Relaxed structures from a DFT study of the etch step (*O)3Si(OCH3) + H2O(g) → (*O)2Si(OCH3)(OH) + *OH (H2O breaking the Si-O back bond) on α-cristobalite SiO2(101) with 4.9 OCH3 per nm²

They can include metastable forms, forms that only their symmetry keeps from distorting, and reference structures, such as a clean host or a free molecule. Many lattices were held, and may come from another functional. Learned potentials proposed many of the starting structures, and made any amorphous part.

A slab (8 C, 34 H, 65 O and 32 Si atoms), relaxed in r2SCAN+rVV10 with the first 40 atoms held:
139
Lattice="12.8567 0 0 -2.0524 12.6918 0 0 0 25" pbc="T T F"
H 7.08 2.814 6
H 3.353 5.987 6
H -0.375 9.16 6
H 8.755 12.333 6
H 1.73 0.184 6.474
H 10.859 3.357 6.474
H 7.132 6.53 6.474
H 3.405 9.703 6.474
O 5.86 1.102 7.332
O 2.133 4.275 7.332
O 11.262 7.448 7.332
O 7.535 10.621 7.332
Si 6.589 2.542 7.355
Si 2.862 5.715 7.355
Si -0.866 8.888 7.355
Si 8.264 12.061 7.355
Si 2.254 0.295 7.843
O 9.267 0.518 7.774
Si 11.383 3.467 7.843
O 5.539 3.691 7.774
Si 7.656 6.64 7.843
O 1.812 6.864 7.774
Si 3.929 9.813 7.843
O 10.941 10.037 7.774
O 0 2.816 7.898
O 9.129 5.989 7.898
O 5.402 9.162 7.898
O 1.675 12.335 7.898
Si 5.232 0.017 8.345
O 2.383 1.84 8.29
Si 1.505 3.19 8.345
O 11.512 5.013 8.29
Si 10.634 6.363 8.345
O 7.785 8.186 8.29
Si 6.907 9.536 8.345
O 4.058 11.358 8.29
O 7.806 2.577 8.414
O 4.078 5.75 8.414
O 0.351 8.923 8.414
O 9.481 12.096 8.414
Si 9.1 1.717 8.845
Si 1.65 8.065 8.848
Si 10.779 11.24 8.841
O 10.408 2.67 8.867
Si 5.378 4.889 8.853
O 6.682 5.843 8.865
O 2.955 9.026 8.877
O -0.771 12.192 8.869
O 5.268 0.639 9.841
O 1.526 3.834 9.824
O 10.666 6.998 9.832
O 6.938 10.161 9.831
O 8.866 1.108 10.315
O 5.18 4.295 10.343
O 1.454 7.48 10.339
O 10.583 10.644 10.326
O 5.772 8.231 11.169
O 0.258 2.083 11.293
Si 0.979 3.53 11.309
O 9.345 5.266 11.263
Si 10.096 6.698 11.314
Si 6.366 9.741 11.281
Si 4.783 0.384 11.361
H 4.274 10.532 11.384
O 2.17 11.549 11.408
O -0.073 4.668 11.748
O 9.059 7.857 11.746
O 5.152 10.725 11.738
O 10.982 0.575 11.801
Si 9.507 1.236 11.789
O 3.601 1.416 11.756
Si 5.785 4.359 11.846
Si 2.067 7.601 11.832
Si -1.663 10.798 11.812
O 7.275 3.743 11.891
O 3.549 6.966 11.885
O -0.158 10.199 11.862
O 9.667 2.794 12.213
Si 12.464 0.997 12.287
O 2.215 3.57 12.343
Si 8.791 4.15 12.296
Si 5.085 7.284 12.292
O 2.185 9.145 12.302
O -1.552 12.34 12.28
O 5.998 0.619 12.384
O 5.876 5.883 12.377
O 11.315 6.73 12.378
O 7.554 9.903 12.36
Si 1.347 10.53 12.364
O 8.594 0.433 12.837
Si 3.452 2.646 12.811
O 4.816 3.518 12.825
Si -0.247 5.874 12.817
O 1.085 6.8 12.829
Si 8.87 9.073 12.804
O 10.213 9.993 12.813
Si 7.123 0.345 13.513
O 5.201 8.088 13.692
O 12.446 1.657 13.768
O 8.926 4.812 13.765
H 4.969 10.853 13.827
O 1.346 11.182 13.841
O 3.06 2.154 14.297
O -0.52 5.349 14.321
O 8.597 8.558 14.31
O 4.874 11.662 14.345
O 6.994 1.545 14.609
H -0.406 10.315 14.589
H 10.793 0.786 14.697
H 0.644 3.657 14.695
H 9.898 6.967 14.665
H 9.491 3.096 14.806
C 0.326 11.096 14.824
H 4.303 0.599 14.917
C 11.851 1.007 14.884
H 6.291 6.809 14.918
H -0.192 12.058 14.887
C 9.149 4.12 14.984
C 5.448 7.504 14.968
H 12.367 0.068 15.115
C 0.475 4.663 15.086
H 1.421 5.215 15.081
C 9.588 7.916 15.108
H 10.466 8.56 15.23
C 3.914 1.561 15.267
H 4.558 6.979 15.33
H 4.752 2.222 15.496
H 9.918 4.657 15.544
H 8.221 4.089 15.562
H 11.931 1.678 15.742
H 5.695 8.313 15.657
H 0.788 10.868 15.787
C 7.316 1.354 15.978
H 8.393 1.199 16.119
H 0.11 4.598 16.113
H 9.148 7.728 16.09
H 3.319 1.397 16.168
H 6.785 0.492 16.392
H 7.02 2.253 16.523

A slab (8 C, 34 H, 65 O and 32 Si atoms), relaxed in r2SCAN+rVV10 with the first 40 atoms held:
139
Lattice="12.8567 0 0 -2.0524 12.6918 0 0 0 25" pbc="T T F"
H 7.08 2.814 6
H 3.353 5.987 6
H -0.375 9.16 6
H 8.755 12.333 6
H 1.73 0.184 6.474
H 10.859 3.357 6.474
H 7.132 6.53 6.474
H 3.405 9.703 6.474
O 5.86 1.102 7.332
O 2.133 4.275 7.332
O 11.262 7.448 7.332
O 7.535 10.621 7.332
Si 6.589 2.542 7.355
Si 2.862 5.715 7.355
Si -0.866 8.888 7.355
Si 8.264 12.061 7.355
Si 2.254 0.295 7.843
O 9.267 0.518 7.774
Si 11.383 3.467 7.843
O 5.539 3.691 7.774
Si 7.656 6.64 7.843
O 1.812 6.864 7.774
Si 3.929 9.813 7.843
O 10.941 10.037 7.774
O 0 2.816 7.898
O 9.129 5.989 7.898
O 5.402 9.162 7.898
O 1.675 12.335 7.898
Si 5.232 0.017 8.345
O 2.383 1.84 8.29
Si 1.505 3.19 8.345
O 11.512 5.013 8.29
Si 10.634 6.363 8.345
O 7.785 8.186 8.29
Si 6.907 9.536 8.345
O 4.058 11.358 8.29
O 7.806 2.577 8.414
O 4.078 5.75 8.414
O 0.351 8.923 8.414
O 9.481 12.096 8.414
Si 9.102 1.717 8.847
Si 1.649 8.066 8.846
Si 10.78 11.238 8.843
O 10.407 2.67 8.87
Si 5.377 4.892 8.854
O 6.682 5.845 8.866
O 2.954 9.022 8.866
O -0.773 12.193 8.866
O 5.274 0.626 9.849
O 1.509 3.847 9.817
O 10.655 7.011 9.826
O 6.999 10.166 9.823
O 8.872 1.098 10.326
O 1.444 7.486 10.336
O 10.583 10.635 10.324
O 5.178 4.32 10.353
H 5.285 11.774 11.012
O 5.634 8.404 11.237
O 0.144 2.19 11.305
Si 0.916 3.61 11.297
O 9.254 5.368 11.283
Si 10.049 6.778 11.304
Si 6.344 9.856 11.263
Si 4.689 0.454 11.351
O 1.909 11.707 11.417
O 5.179 10.961 11.522
O 3.602 1.604 11.682
O -0.111 4.789 11.691
O 9.04 7.976 11.692
Si 9.477 1.311 11.818
Si 2.028 7.66 11.833
Si -1.692 10.84 11.817
O 10.943 0.645 11.911
Si 5.744 4.461 11.867
O 3.496 6.998 11.937
O -0.219 10.192 11.944
O 7.22 3.817 11.972
O 9.63 2.884 12.161
O -1.551 12.408 12.185
Si 12.458 1.052 12.311
O 2.138 3.67 12.348
Si 8.749 4.232 12.315
O 5.863 6.007 12.33
Si 5.019 7.383 12.328
O 2.165 9.213 12.257
O 5.908 0.633 12.389
O 11.251 6.807 12.385
O 7.488 9.953 12.399
Si 1.297 10.571 12.381
O 8.5 0.558 12.847
Si 3.401 2.772 12.794
Si -0.299 5.958 12.799
O 1.018 6.905 12.842
Si 8.831 9.145 12.801
O 10.135 10.114 12.83
O 4.739 3.683 12.864
Si 7.034 0.398 13.525
O 12.563 1.636 13.819
O 8.943 4.859 13.792
O 5.127 8.142 13.753
H 4.938 10.883 13.793
O 1.365 11.149 13.893
O 2.988 2.216 14.25
O -0.576 5.393 14.288
O 8.59 8.574 14.293
O 4.828 11.684 14.318
O 6.85 1.561 14.646
H 0.655 3.75 14.651
H 9.902 7.006 14.691
H 0.924 0.261 14.797
H 9.737 3.201 14.776
H 4.188 0.633 14.873
H 5.494 6.454 14.93
H 1.098 9.328 14.896
C 0 0.827 14.953
C 9.189 4.127 14.984
C 5.357 7.536 15.023
C 0.416 4.729 15.071
H 1.332 5.328 15.13
C 9.621 7.986 15.084
H 10.507 8.63 15.113
C 1.493 10.338 15.056
H 12.036 0.132 15.161
C 3.782 1.58 15.24
H 2.548 10.27 15.34
H 4.604 2.229 15.549
H 8.242 3.884 15.474
H 6.261 7.972 15.451
H 9.798 4.751 15.641
H 4.503 7.737 15.675
H 0.131 1.492 15.809
H 0.931 10.81 15.866
C 7.208 1.359 16.005
H 8.293 1.248 16.119
H 3.134 1.378 16.096
H 0.009 4.602 16.077
H 9.233 7.871 16.099
H 6.721 0.469 16.414
H 6.887 2.236 16.571

A slab (8 C, 34 H, 65 O and 32 Si atoms), relaxed in r2SCAN+rVV10 with the first 40 atoms held:
139
Lattice="12.8567 0 0 -2.0524 12.6918 0 0 0 25" pbc="T T F"
H 7.08 2.814 6
H 3.353 5.987 6
H -0.375 9.16 6
H 8.755 12.333 6
H 1.73 0.184 6.474
H 10.859 3.357 6.474
H 7.132 6.53 6.474
H 3.405 9.703 6.474
O 5.86 1.102 7.332
O 2.133 4.275 7.332
O 11.262 7.448 7.332
O 7.535 10.621 7.332
Si 6.589 2.542 7.355
Si 2.862 5.715 7.355
Si -0.866 8.888 7.355
Si 8.264 12.061 7.355
Si 2.254 0.294 7.843
O 9.266 0.518 7.774
Si 11.383 3.467 7.843
O 5.539 3.691 7.774
Si 7.656 6.64 7.843
O 1.812 6.864 7.774
Si 3.929 9.813 7.843
O 10.942 10.037 7.774
O 0 2.816 7.898
O 9.129 5.989 7.898
O 5.402 9.162 7.898
O 1.675 12.335 7.898
Si 5.232 0.017 8.345
O 2.383 1.84 8.29
Si 1.505 3.19 8.345
O 11.512 5.013 8.29
Si 10.634 6.363 8.345
O 7.785 8.186 8.29
Si 6.907 9.536 8.345
O 4.058 11.358 8.29
O 7.806 2.577 8.414
O 4.078 5.75 8.414
O 0.351 8.923 8.414
O 9.48 12.096 8.414
Si 9.103 1.717 8.849
Si 1.649 8.065 8.846
Si 10.779 11.24 8.84
O 10.408 2.672 8.867
Si 5.378 4.889 8.854
O 6.681 5.845 8.866
O 2.955 9.027 8.878
O -0.77 12.191 8.869
O 5.259 0.632 9.844
O 1.525 3.845 9.819
O 10.663 7.005 9.829
O 6.94 10.166 9.829
O 8.889 1.11 10.325
O 5.183 4.297 10.346
O 1.453 7.473 10.334
O 10.579 10.639 10.321
O 5.756 8.263 11.184
O 0.208 2.125 11.275
Si 0.955 3.558 11.3
O 9.31 5.308 11.274
Si 10.082 6.73 11.31
Si 6.364 9.767 11.284
Si 4.769 0.422 11.368
H 4.271 10.54 11.404
O 2.132 11.6 11.467
O 3.593 1.469 11.737
O -0.086 4.712 11.728
O 9.061 7.906 11.73
O 5.152 10.761 11.731
Si 9.516 1.266 11.806
Si 2.066 7.605 11.823
O -0.159 10.19 11.846
Si -1.656 10.812 11.8
O 10.988 0.601 11.857
O 7.264 3.751 11.915
Si 5.778 4.375 11.853
O 3.546 6.962 11.884
O 9.676 2.834 12.192
O -1.522 12.363 12.229
Si 12.488 1.015 12.294
O 2.185 3.601 12.343
Si 8.782 4.175 12.301
Si 5.079 7.297 12.295
O 2.198 9.155 12.274
O 5.985 0.669 12.383
O 5.883 5.905 12.364
O 11.3 6.762 12.376
O 7.549 9.937 12.365
Si 1.338 10.524 12.371
Si 3.428 2.685 12.807
O 4.788 3.563 12.835
Si -0.261 5.906 12.809
O 1.073 6.832 12.832
Si 8.872 9.112 12.801
O 10.211 10.038 12.819
O 8.579 0.491 12.852
Si 7.106 0.395 13.518
O 5.178 8.087 13.705
O 12.56 1.645 13.785
O 8.928 4.827 13.774
H 4.981 10.9 13.809
O 1.304 11.097 13.885
O 3.024 2.177 14.284
O -0.534 5.379 14.312
O 8.605 8.582 14.303
O 4.854 11.701 14.334
O 6.951 1.582 14.623
H 9.825 6.927 14.642
H 0.699 3.742 14.693
H 4.217 0.556 14.834
H 9.614 3.145 14.798
H -0.399 10.279 14.767
H 0.864 0.351 14.921
C 0.678 10.385 14.946
C -0.102 0.865 14.959
C 9.157 4.123 14.985
H 6.338 6.907 14.961
C 5.398 7.466 14.97
H 11.954 0.127 15.083
C 0.475 4.735 15.091
H 1.395 5.33 15.108
C 9.597 7.905 15.073
H 10.52 8.494 15.131
H 1.119 9.389 15.066
C 3.845 1.505 15.232
H 4.573 6.792 15.224
H 4.693 2.132 15.517
H 8.211 3.981 15.515
H 9.84 4.717 15.597
H 5.46 8.259 15.717
H -0.109 1.545 15.813
H 0.831 10.953 15.866
C 7.276 1.381 15.99
H 3.228 1.302 16.111
H 8.357 1.263 16.13
H 0.094 4.641 16.11
H 9.198 7.772 16.081
H 6.775 0.494 16.389
H 6.946 2.26 16.548
